First-principles data

At the HSE06+D3 level, a sheet of orthorhombic YSI [Pmmn, no. 59] (N = 2 layers) shows an electron affinity of 3.53 eV.

At the r²SCAN+D3(BJ) level, the (100) facet of monoclinic ordered Hg0.6Zn0.4Te [C2, no. 5] (film thickness 10.0 Å) shows an electron affinity of 3.93 eV.

At the GGA-PBEsol level, the (11-20) facet of hexagonal lithium sulfide [P63/mmc, no. 194] (film thickness 5.8 Å) shows an electron affinity of 2.05 eV.

According to rev-vdW-DF2, the (110) facet of orthorhombic ordered Cd0.5Zn0.5S [Pmn21, no. 31] (film thickness 3.4 Å) has an electron affinity of 3.63 eV.

At the r²SCAN+D3(BJ) level, the (010) facet of monoclinic InBi2O4F [C2/m, no. 12] (film thickness 5.1 Å) shows an electron affinity of 4.04 eV.

At the r²SCAN+D3(BJ) level, the (110) facet of orthorhombic InGaAlP3 (indium gallium aluminum phosphide) [Cmc21, no. 36] (film thickness 11.6 Å) shows an electron affinity of 3.73 eV.

According to TASK, a sheet of tetragonal phosphonium bromide [P4/nmm, no. 129] (1-layer-thick film) has an electron affinity of 0.93 eV.

At the SG4 level, the (010) facet of orthorhombic Cu2SiS3 [Fdd2, no. 43] (film thickness 11.0 Å) (remark: doubtful: the result may owe much to the strain of another method's geometry) shows an electron affinity of 4.03 eV.

At the HSE level, the (010) facet of monoclinic MgCu2In2S5 (magnesium copper indium sulfide) [Cm, no. 8] (film thickness 7.9 Å) shows an electron affinity of 4.00 eV.

According to r²SCAN+rVV10, the (001) facet of pyrite-type lead dioxide [Pa-3, no. 205] (film thickness 10.8 Å) has an electron affinity of 7.53 eV.

At the r²SCAN+D3(BJ) level, the (100) surface of TaAsO5 [P4/n] (6.6 Å film) shows an electron affinity of 5.31 eV.

At the HISS+SOC level, the (010) facet of double perovskite calcium magnesium tungstate (film thickness 5.6 Å) shows an electron affinity of 1.50 eV.

According to GGA-PBEsol, the (100) facet of tetragonal ordered MgS0.2Te0.8 [I-4m2, no. 119] (film thickness 4.5 Å) (remark: doubtful: the cells may differ in a second way, such as a distortion that only some of them made, so their differences needn't come from the stated change) has an electron affinity of 3.35 eV.

According to GGA-PBEsol, a sheet of ZrS3 [P21/m] (2 layers) has an electron affinity of 4.95 eV.

At the BEEF-vdW level, neutral Pt on the Hf site (next to 1 S and 5 Se) in a sheet of Pt3Hf2S7Se3 (calculated in a cell of 30 atoms) (remark: doubtful) shows an electron affinity of 4.96 eV.

According to TASK, the (101) surface of MgS [P42/mnm] (10.5 Å film) has an electron affinity of 1.04 eV.

At the r²SCAN level, a (100) film of barium copper sulfur fluoride (approx. thickness 8 Å, Br instead of the outermost F) shows an electron affinity of 2.98 eV.

At the HSE level, the (001) facet of monoclinic silver metaborate [C2/c, no. 15] (film thickness 9.5 Å) shows an electron affinity of 3.79 eV.

At the r²SCAN+rVV10 level, the (110) surface of MgSO4 [I41/amd] (9.3 Å film) shows an electron affinity of 2.32 eV.

At the rVV10 level, a sheet of CaSb2F12 [C2] (2 layers) shows an electron affinity of 6.43 eV.

According to HSE, a (100) film of Y2Ge3N4O3 (about 8 Å thick, orientation given in the ordered crystal's axes, with antimony in place of the outermost nitrogen) has an electron affinity of 3.73 eV.

At the GGA-PBEsol level, the (11-20) surface of Pb3SSe2 [P-3m1] (8.5 Å film) shows an electron affinity of 3.59 eV.

According to LDA, a (110) film of lithium chloride (approx. thickness 12 Å, Cu instead of the outermost Li) has an electron affinity of 4.30 eV.

At the HISS+SOC level, the (010) facet of orthorhombic PbSn2Te3 (lead tin telluride) [Immm, no. 71] (film thickness 15.9 Å) shows an electron affinity of 4.19 eV.